First-principles data

| Formula | Symmetry | System | Method | DOS near E<sub>F</sub> (about ±0.2 eV) [states/eV per atom] |
|---|---|---|---|---|
| SrPbP | P4/nmm, tetragonal | P = 3 GPa | r2SCAN+SOC | 0.269 |